When the aluminum indium nitride Al3InN4 (Pm-3m) is calculated with GGA-PBEsol, the density ρ is 5.438 g/cm^3, the average nearest-neighbor distance is 2.126 Å, the a is 4.252 Å, the mean interatomic distance between aluminum and its 6 nearest neighbouring atoms is 2.126 Å and the mean interatomic distance between indium and its 6 nearest neighbouring atoms is 2.126 Å.

We ran PBE+D3(BJ) on a neutral Bi vacancy defect (Vac_Bi) (site 1 of 2) in Bi2Sb2SeTe5 (Cm) (supercell of 30 atoms) and found that its mean outward relaxation of the nearest neighbours around the defect is -0.102 Å and its maximum displacement of a host atom from its unrelaxed position is 0.214 Å.

When the lithium tantalum niobium oxide Li2TaNbO6 (R3) is calculated with PBE0@PBE, the computed largest gap near E_F is 6.159 eV and the computed electronic gap between occupied and empty levels is 6.159 eV.

We ran r²SCAN on a nanosheet of MoTe4Br (P-1) (1L) and found that its m_e* is 0.47 m_0.

When a (110)-cut slab of gallium(III) antimonide (GaSb) (≈9 Å thick, Sb → As substitution at the outermost Sb sites) is calculated with DFT-LDA, the computed bandgap is 0.56 eV.

When the (0001) surface of MnZn3 (P63/mmc) (8.7 Å film) is calculated with GGA-PBE, the largest single-site spin moment (m_max) is 3.686 μ_B.

We ran GGA-PBE on the (001) surface of Co2GeS2Se (P21) (5.5 Å film) and found that its computed bandgap is 0.00 eV.

When a Zn dopant on an Al site (Zn_Al) in barium aluminum tantalate (Ba2AlTaO6) (Fm-3m) (on 1 of 4 sublattice sites) is calculated with GGA-PBEsol, the a is 7.978 Å, the average distance from the dopant site to its 6 nearest neighbors is 2.040 Å and the atomic volume change ΔΩ/Ω_0 is 1.524 %.

When Cd2SSe (Cm) is calculated with GLLB-SC, the computed bandgap is 1.82 eV.

When the (10-10) surface of AuZn (P63/mmc) (10.2 Å film) is calculated with GGA-PBEsol, the computed bandgap is 0.00 eV. As measured, bulk AuZn (CsCl type, Pm-3m) has a band gap of 0 eV (a metal, no gap).

We ran GGA-PBE on the (10-10) surface plane of tantalum niobium carbide TaNb2C3 (P-3m1) (5.4 Å slab) and found that its computed bandgap is 0.00 eV.

When the (11-20) surface of AuInSn (R-3m) (7.0 Å film) is calculated with GGA-PBEsol (remark: doubtful), the DOS within ~0.2 eV of E_F is 0.441 states/eV per atom.

We ran GGA-PBEsol on Ti2CS (P63/mmc) and found that its DOS within ~0.2 eV of E_F is 0.236 states/eV per atom.

When the (11-20) surface plane of HfSiC2 (P3m1) (6.7 Å slab) is calculated with HSE06@PBE, the computed minimum vertical band gap is 1.946 eV.

When HfO2 (P42/nmc) is calculated with r²SCAN, the a is 3.561 Å, the c-axis lattice parameter is 5.173 Å, the density ρ is 10.65 g/cm^3, the average nearest-neighbor distance is 2.051 Å and the shortest interatomic distance is 2.051 Å. Experiment gives HfO2 (phase not stated) a density of 10.2 g/cm³.

When 2H-carborundum (P63mc) is calculated with PBE0@PBE, the computed bandgap is 3.82 eV. Measurements on SiC (P63mc) find a band gap of 3.2 eV (2H).